Calculated properties

When a Zn atom (bonded to 4 O; 3.75 Å from the defect) at interstitial H (charge +1; as a hydroxyl; nearest metals Ga at 2.4 Å, Ga at 2.6 Å, Ga at 2.8 Å, In at 3.1 Å and Zn at 3.1 Å) in amorphous 2:1:1 indium-gallium-zinc oxide is calculated with r2SCAN (remark: such values missed their lab check; a learned potential made the glass), the ⁶⁷Zn quadrupole coupling constant (C_Q) is 29.3 MHz and the EFG asymmetry parameter η is 0.16.
When a Zn atom (bonded to 4 O at 1.93 to 2.03 Å) in amorphous In-Zn oxide (In:Zn = 1:3) (defect-free, quenched sample 6) is calculated with r2SCAN (remark: such values missed their lab check; a learned potential made the glass), the ⁶⁷Zn quadrupole coupling constant (C_Q) is 25.0 MHz and the EFG asymmetry parameter η is 0.23.
When a Zn atom (bonded to 4 O; 3.86 Å from the defect) at interstitial H (charge -1; as H on metal; nearest metals Zn at 1.6 Å, In at 1.8 Å, Zn at 2.3 Å, Zn at 3.3 Å and In at 3.4 Å) in amorphous oxide of In and Zn in the atomic ratio 1:2 is calculated with r2SCAN (remark: such values missed their lab check; a learned potential made the glass; usually not the lowest form at this charge; the sign means little, as η is near 1), the ⁶⁷Zn quadrupole coupling constant (C_Q) is -19.8 MHz and the EFG asymmetry parameter η is 0.90.
When a Zn atom (bonded to 4 O; 2.63 Å from the defect) at interstitial H (charge -1; as H on metal; nearest metals Zn at 1.6 Å, In at 2.2 Å, Zn at 2.6 Å, Ga at 2.7 Å and Ga at 3.1 Å) in amorphous 1:3:6 indium-gallium-zinc oxide is calculated with HSE06 on r2SCAN geometries (remark: such values missed their lab check; a learned potential made the glass; usually not the lowest form at this charge; includes a lasting rearrangement of the glass), the ⁶⁷Zn quadrupole coupling constant (C_Q) is -24.8 MHz.